Computed values

DFT-HSE06 gives interstitial molecular O₂ in amorphous gallium zinc oxide (Ga:Zn = 1:2) (εF at the CBM, chemical potential taken from O₂ gas) (remark: a learned potential made the glass; not checked against measurements, and a related check on crystals missed; without dispersion) a site-to-site standard deviation of the formation energy E_f in the 0 charge state (sites beside voids) of 0.33 eV, a site-to-site standard deviation of the formation energy E_f in the -1 charge state (sites beside voids) of 0.39 eV and a site-to-site standard deviation of the formation energy E_f in the -2 charge state (sites beside voids) of 0.37 eV.
DFT-HSE06 predicts that one H₂O impurity, intact or dissociated to a hydroxyl pair, in a-Ga-Zn-O (Ga:Zn = 1:1) (EF = E_CBM, with H2O(g) as reference) (remark: a learned potential made the glass; not checked against measurements, and a related check on crystals missed; without dispersion) has a σ(E_f) over sites next to voids, two-hydroxyl form, q = 0 of 0.44 eV and a standard deviation of the molecular-configuration formation energy over sites neighbouring voids, charge 0 of 0.21 eV.
DD-PBE0 gives an interstitial O2 molecule in amorphous In-Ga oxide (In:Ga = 3:1) (Fermi level at the conduction band minimum, against O2 gas) (remark: a learned potential made the glass; not checked against measurements, and a related check on crystals missed; without dispersion) a site-to-site standard deviation of the formation energy E_f in the 0 charge state (sites beside voids) of 0.24 eV, a site-to-site standard deviation of the formation energy E_f in the -1 charge state (sites beside voids) of 0.31 eV and a site-to-site standard deviation of the formation energy E_f in the -2 charge state (sites beside voids) of 0.24 eV.
DFT-HSE06 gives one H₂O impurity, intact or dissociated to a hydroxyl pair, in a-Ga-Zn-O (Ga:Zn = 5:1) (EF = E_CBM, with H2O(g) as reference) (remark: a learned potential made the glass; not checked against measurements, and a related check on crystals missed; without dispersion) a σ(E_f) over sites next to voids, two-hydroxyl form, q = 0 of 0.38 eV and a standard deviation of the molecular-configuration formation energy over sites neighbouring voids, charge 0 of 0.41 eV.
DFT-HSE06 gives an interstitial H2O (molecular or as 2 OH) in a-In-Ga-Zn-O with In:Ga:Zn = 1:2:1 (EF = E_CBM, with H2O(g) as reference) (remark: a learned potential made the glass; not checked against measurements, and a related check on crystals missed; without dispersion) a σ(E_f) over sites next to voids, two-hydroxyl form, q = 0 of 0.33 eV and a standard deviation of the molecular-configuration formation energy over sites neighbouring voids, charge 0 of 0.23 eV.